{"formula": "tetragonal AlGaSnBi2", "sg": "P4/nmm", "xc": "DFT-HSE06", "density of electronic states g(E) within roughly 0.4 eV on either side of the Fermi level [states/eV per atom]": 0.438}
{"formula": "orthorhombic PuSn2", "sg": "Cmmm", "xc": "DFT-PBEsol", "density of electronic states g(E) within roughly 0.4 eV on either side of the Fermi level [states/eV per atom]": 2.304, "largest atomic spin magnetic moment [Bohr magnetons]": 5.153}
{"formula": "orthorhombic Mg5Zn", "sg": "Pmma", "xc": "DFT-r2SCAN", "density of electronic states g(E) within roughly 0.4 eV on either side of the Fermi level [states/eV per atom]": 0.342}
{"formula": "NiSiP2", "sg": "P-4m2", "case": "C222 order", "xc": "DFT-PBEsol", "density of electronic states g(E) within roughly 0.4 eV on either side of the Fermi level [states/eV per atom]": 0.397, "ΔE vs. P-4m2 order [meV per atom]": -0.016}
{"formula": "trigonal Sr3ZnBi2O9", "sg": "P-3m1", "xc": "DFT-PBEsol", "density of electronic states g(E) within roughly 0.4 eV on either side of the Fermi level [states/eV per atom]": 0.303}
{"formula": "trigonal TiVSn2S8", "sg": "P-3m1", "case": "(0001) plane strained biaxially by -2.4%", "xc": "rVV10", "density of electronic states g(E) within roughly 0.4 eV on either side of the Fermi level [states/eV per atom]": 0.281, "spin polarization ratio near the Fermi energy [%]": 56.57, "largest atomic spin magnetic moment [Bohr magnetons]": 1.084, "strain energy per atom [meV per atom]": 11.57, "direction-averaged in-plane stress σip (positive for tension) [GPa]": -3.871}
{"formula": "hexagonal NbCo2", "sg": "P6_3/mmc", "case": "(0001) plane strained biaxially by +1.6%", "xc": "rVV10", "density of electronic states g(E) within roughly 0.4 eV on either side of the Fermi level [states/eV per atom]": 1.483, "spin polarization ratio near the Fermi energy [%]": -6.76, "largest atomic spin magnetic moment [Bohr magnetons]": 0.745}
{"formula": "TaMoCo5Pt", "sg": "Amm2", "xc": "DFT-r2SCAN", "density of electronic states g(E) within roughly 0.4 eV on either side of the Fermi level [states/eV per atom]": 0.650, "spin polarization ratio near the Fermi energy [%]": -14.06, "largest atomic spin magnetic moment [Bohr magnetons]": 1.169}
{"formula": "Nb3Mo2Ru", "sg": "Cmmm", "case": "-0.75% biaxial strain in the (001) plane", "xc": "DFT-r2SCAN", "density of electronic states g(E) within roughly 0.4 eV on either side of the Fermi level [states/eV per atom]": 0.536, "strain energy per atom [meV per atom]": 3.026, "direction-averaged in-plane stress σip (positive for tension) [GPa]": -3.639}
{"formula": "cubic LiScPdGe", "sg": "P-43m", "case": "(111) plane strained biaxially by -1.5%", "xc": "EV93", "density of electronic states g(E) within roughly 0.4 eV on either side of the Fermi level [states/eV per atom]": 0.458}
{"formula": "orthorhombic Fe5Ni6Al", "sg": "Immm", "case": "-0.75% strain applied along the [001] axis", "xc": "DFT-HSE06", "density of electronic states g(E) within roughly 0.4 eV on either side of the Fermi level [states/eV per atom]": 0.283, "spin polarization ratio near the Fermi energy [%]": -25.46, "largest atomic spin magnetic moment [Bohr magnetons]": 3.341}
{"formula": "tetragonal Ti8MgPdZn2", "sg": "I4/mmm", "xc": "DFT-HSE06", "density of electronic states g(E) within roughly 0.4 eV on either side of the Fermi level [states/eV per atom]": 0.520}
{"formula": "rhombohedral LaFeO3", "sg": "R-3c", "case": "↑↑↓↓", "xc": "DFT-PBEsol", "density of electronic states g(E) within roughly 0.4 eV on either side of the Fermi level [states/eV per atom]": 0.639, "largest atomic spin magnetic moment [Bohr magnetons]": 2.515, "experiment": "LaFeO3 (Pnma): ordered moment = 4.6 μB (for Fe)"}
{"formula": "orthorhombic Sc8AlInBi2N4", "sg": "Imm2", "case": "(001) plane strained biaxially by +1%", "xc": "DFT-HSE06", "density of electronic states g(E) within roughly 0.4 eV on either side of the Fermi level [states/eV per atom]": 0.394}
{"formula": "trigonal HfNbS4", "sg": "P-3m1", "case": "with the lattice vectors of HfNbSe4", "xc": "TASK", "density of electronic states g(E) within roughly 0.4 eV on either side of the Fermi level [states/eV per atom]": 0.366}
{"formula": "orthorhombic Nb4W2Si3Ge", "sg": "Immm", "xc": "DFT-PBEsol", "density of electronic states g(E) within roughly 0.4 eV on either side of the Fermi level [states/eV per atom]": 0.598, "ΔE vs. Amm2 order [meV per atom]": -0.673}
{"formula": "monoclinic Ti2NbVO8", "sg": "P2/m", "xc": "rMS-RPBEl", "density of electronic states g(E) within roughly 0.4 eV on either side of the Fermi level [states/eV per atom]": 0.214, "spin polarization ratio near the Fermi energy [%]": 68.30, "largest atomic spin magnetic moment [Bohr magnetons]": 1.649}
{"formula": "trigonal Sn2Ta2S5Se3", "sg": "P3m1", "case": "at a pressure of 3 GPa", "xc": "r²SCAN+D3(BJ)", "density of electronic states g(E) within roughly 0.4 eV on either side of the Fermi level [states/eV per atom]": 0.289}
{"formula": "trigonal Nb4Ge2BC", "sg": "P312", "xc": "OFR2", "density of electronic states g(E) within roughly 0.4 eV on either side of the Fermi level [states/eV per atom]": 0.420}
{"formula": "trigonal WMo2TiSe8", "sg": "P3m1", "case": "+3.6% strain applied along the [11-20] axis", "xc": "rVV10", "density of electronic states g(E) within roughly 0.4 eV on either side of the Fermi level [states/eV per atom]": 0.199, "strain energy per atom [meV per atom]": 10.69, "tension-positive uniaxial stress [GPa]": 4.242}
{"formula": "IrRh2Pt12", "sg": "I4/m", "case": "at 10 GPa", "xc": "vdW-DF3-opt2", "density of electronic states g(E) within roughly 0.4 eV on either side of the Fermi level [states/eV per atom]": 1.486}
{"formula": "BaSrCdLaTe4", "sg": "Imma", "case": "Imma order with 50% unlike pairs", "xc": "DFT-r2SCAN", "remark": "doubtful: the average over energy may be far from the value at the Fermi level itself, and can even change the other way", "density of electronic states g(E) within roughly 0.4 eV on either side of the Fermi level [states/eV per atom]": 0.463}
{"formula": "rhombohedral MgMnCo2", "sg": "R-3m", "case": "with the lattice vectors of MgMnRh2", "xc": "HSEsol", "density of electronic states g(E) within roughly 0.4 eV on either side of the Fermi level [states/eV per atom]": 0.351, "spin polarization ratio near the Fermi energy [%]": -22.16, "largest atomic spin magnetic moment [Bohr magnetons]": 4.298}
{"formula": "Hf2TaCo9", "sg": "R-3m", "case": "+0.75% biaxial strain in the (0001) plane", "xc": "DFT-PBEsol", "density of electronic states g(E) within roughly 0.4 eV on either side of the Fermi level [states/eV per atom]": 1.427, "strain energy per atom [meV per atom]": 2.013, "direction-averaged in-plane stress σip (positive for tension) [GPa]": 3.455}
{"formula": "trigonal TiW2CuCo8", "sg": "P3m1", "xc": "DFT-r2SCAN", "density of electronic states g(E) within roughly 0.4 eV on either side of the Fermi level [states/eV per atom]": 0.995, "spin polarization ratio near the Fermi energy [%]": -37.79, "largest atomic spin magnetic moment [Bohr magnetons]": 1.750}
{"formula": "tetragonal TaNb2Mo3", "sg": "I4/mmm", "case": "I4/mmm ordering, 56% unlike pairs", "xc": "N12", "density of electronic states g(E) within roughly 0.4 eV on either side of the Fermi level [states/eV per atom]": 0.754}
{"formula": "IrCo5Ni", "sg": "I4mm", "xc": "DFT-PBEsol", "density of electronic states g(E) within roughly 0.4 eV on either side of the Fermi level [states/eV per atom]": 1.254, "spin polarization ratio near the Fermi energy [%]": -40.72, "largest atomic spin magnetic moment [Bohr magnetons]": 1.740}
{"formula": "cubic HgSnBi2", "sg": "Pm-3m", "xc": "DFT (LDA)", "density of electronic states g(E) within roughly 0.4 eV on either side of the Fermi level [states/eV per atom]": 0.543}
{"formula": "tetragonal CrPt3", "sg": "I4/mmm", "case": "↑↑↓↓", "xc": "DFT-PBEsol", "density of electronic states g(E) within roughly 0.4 eV on either side of the Fermi level [states/eV per atom]": 1.074, "largest atomic spin magnetic moment [Bohr magnetons]": 2.261, "energy relative to the ferromagnetically initialized state [meV per Cr atom]": -37.76, "experiment": "CrPt3 (Pm-3m): ordered moment = 2.22 μB (for Cr, 300 K, ordered alloy)"}
{"formula": "trigonal FeGa2S4", "case": "AFM stacking of FM (10-10) layers", "xc": "DFT (LDA)", "density of electronic states g(E) within roughly 0.4 eV on either side of the Fermi level [states/eV per atom]": 0.553, "largest atomic spin magnetic moment [Bohr magnetons]": 2.927}
{"formula": "hexagonal LuCo3CuC", "sg": "P6/mmm", "case": "+0.8% strain applied along the [0001] axis", "xc": "DFT-r2SCAN", "density of electronic states g(E) within roughly 0.4 eV on either side of the Fermi level [states/eV per atom]": 0.853, "strain energy per atom [meV per atom]": 0.671, "tension-positive uniaxial stress [GPa]": 2.492}
{"formula": "Lu2Zn3Si", "sg": "Fmmm", "xc": "DFT-PBEsol", "density of electronic states g(E) within roughly 0.4 eV on either side of the Fermi level [states/eV per atom]": 0.479}